DFT results

| Crystal | Symmetry | experimental value | Theory | Remark | Formation energy per atom [eV atom⁻¹] |
|---|---|---|---|---|---|
| TiWO5 | Pmc21 | - | PBEsol | - | -2.40 |
| TiZrTaSe6 | #156 | - | r2SCAN+rVV10 | - | -1.24 |
| ZrIrCo4 | #216 | - | OFR2 | doubtful: it includes the strain energy of another functional's geometry | -0.27 |
| SnPt2S3Se3 | #156 | - | rVV10 | - | -0.36 |
| Ti2Ir2Zn | P4/mbm | - | TM | doubtful: it includes the strain energy of another functional's geometry | -0.54 |
| Zn4AlGaO7 | #194 | - | PBEsol | - | -1.83 |
| copper gallium diselenide | #84 | CuGaSe2 (I-42d): formation enthalpy = -316.6 kJ/mol, or -0.8203 eV/atom | PBEsol | - | -0.29 |
| Zr4Ti2NbBi | Amm2 | - | SOGGA11 | doubtful: it includes the strain energy of another functional's geometry | -0.10 |
| SrHgS2O8 | #148 | - | PBEsol | - | -1.71 |
| PbMn2N3 | #63 | - | LDA | doubtful: it includes the strain energy of another functional's geometry | -0.32 |
| Fe3RhSi4 | #146 | - | HSE06 | doubtful | -0.33 |
| P4Te3 | #166 | - | LDA | doubtful: it includes the strain energy of another functional's geometry | 0.15 |
| Sc2InS | #166 | - | HSE06 | - | -1.30 |
| NiFe2TiO6 | R3 | - | optB88-vdW | doubtful: it includes the strain energy of another functional's geometry | -2.01 |
| Mn2Sn | #189 | - | r2SCAN | doubtful: it includes the strain energy of another functional's geometry | 0.11 |
| FePd4Pt4 | C2/m | - | HSE06 | doubtful: it includes the strain energy of another functional's geometry | -0.21 |